Computed values

Task: estimate the r²SCAN+rVV10 result for a normal Si-Si bond near the interface between SiO$_2$ and Si$_{0.75}$Ge$_{0.25}$(001) strained to the Si lattice constant (1.5 Å into the Si0.75Ge0.25 from interface 1, total charge 0, reaction: Si-Si + H2O → Si-OH + H-Si) (remark: one path at one site in one model; a route with other bond changes is lower; HSE06 and r2SCAN have different tops; not checked against measurements).
Answer: apparent activation energy relative to the separated neutral site and gas-phase H$_2$O 2.84 eV

Q: What does DFT-r2SCAN give for regular Zn-O bond near the a-HfO$_2$/a-InGaZn$_4$O$_7$ interface (1.9 Å into the amorphous InGaZn4O7 from interface 2, total charge 0, reaction: Zn-O + H2O → Zn-OH + H-O) (remark: one path at one site in one model; the top is that of the reactants' approach, before the bond breaks; not checked against measurements)?
A: The apparent activation energy relative to the separated neutral site and gas-phase H$_2$O is 0.27 eV.